Simulation summary

tetragonal MoGeO$_{4}$(110) surface [I4$_{1}$md, No. 109], 4.5 Å film by r2SCAN => surface energy σ 1.00 J/m²
Si4SOSe6 [Cm] by HSE06+D3 => harmonic mean of the directional hole effective masses 1.919 mₑ
orthorhombic Ir$_{3}$B$_{2}$ [Fdd2, No. 43], neutral vacant boron site, 30-atom cell, Ir-rich by r2SCAN => formation energy E$_{f}$ 1.48 eV
orthorhombic PrPdGa [Pnma, No. 62] by PBEsol => mean atomic volume 19.8 A^3/atom
rhombohedral Sn$_{2}$PtSe$_{6}$ [R$\bar{3}$, No. 148] by HSE06 => calculated minimum vertical band gap 1.896 eV, harmonic mean of the directional hole effective masses 0.378 mₑ
tetragonal Y$_{2}$MnNi$_{4}$P$_{3}$ [P$\bar{4}$m2, No. 115], neutral vacant nickel site (site 2 of 3), 40-atom cell by r2SCAN => mean radial displacement of the defect's first coordination shell (positive outward) 0.024 Å, largest displacement magnitude among host-lattice atoms 0.077 Å
Ru$_{2}$Co$_{2}$NiSi$_{10}$, film, in (110) orientation,, about 9 Å thick (on the ordered crystal's own axes), with W for the outermost Co by HSE06 => work function 4.17 eV
orthorhombic Ta$_{3}$MoRh$_{2}$Co$_{2}$ [Fmm2, No. 42] by PBEsol => mean atomic volume 14.3 A^3/atom
AlSnS2 [R-3m], neutral S vacancy, 28-atom cell by HSE03 => average DOS within approximately ±0.4 eV of the Fermi level 0.115 states/eV per atom
Cr3Si-type Mo$_{3}$Si, lead at the silicon position, 1 in 8 by OFR2 => average DOS within approximately ±0.4 eV of the Fermi level 0.504 states/eV per atom
RhAuSn2 [P-3m1], Fe substituting for Rh, 1 in 9 by PET-OMat-S (machine-learned potential) => substitution energy 1.31 eV
monoclinic NaScP$_{2}$O$_{7}$ [C2, No. 5] by PBEsol => calculated energy band gap 4.91 eV
orthorhombic CaPd$_{3}$Si$_{2}$ [Imm2, No. 44], arsenic at the silicon position (site 2 of 2), 1 in 12 by BEEF-vdW => average DOS within approximately ±0.4 eV of the Fermi level 0.375 states/eV per atom
Zn3STe2 [Imm2] by SevenNet-0+D3(BJ) (machine-learned potential) => mean atomic volume 25.1 A^3/atom
Sr4AuN2I [R-3m, no. 166], neutral Au monovacancy, 32 atoms/cell by HISS => calculated largest spacing between adjacent energy levels near the Fermi level 1.190 eV, total magnetization of the cell 1 Bohr magnetons, maximum site-projected spin moment 0.046 Bohr magnetons
triclinic Au$_{2}$SiSb$_{5}$Se$_{6}$ [P1, No. 1], middle pair by PBEsol => closest separation of the Si atom pair 4.038 Å